Calculations on cubic CsPN2 (Fd-3m) with PET-OMat-S (machine-learned potential) yield a mean atomic volume of 14.2 Å^3/atom.

Calculations on monoclinic Ba2SiGeO6 (P2_1) with MACE-MPA-0 (machine-learned potential) yield a formation energy per atom of -2.78 eV atom⁻¹.